Computed values

HSE06 run on quartz (silicon(IV) oxide) in P3_221, #154, germanium–vacancy complex (Ge_Si–Va_O), charge +1, spin 1/2, about C1 symmetry, nucleus: O with 1 Si at 1.61 Å and 1 Ge at 1.75 Å, 1.75 Å from the atom with the most spin, the 2nd highest in isotropic coupling's size of 3 such (remark: this charge is never the stable one) finished: l = 1 component of the spin population in the atom's PAW sphere = 0.055 electrons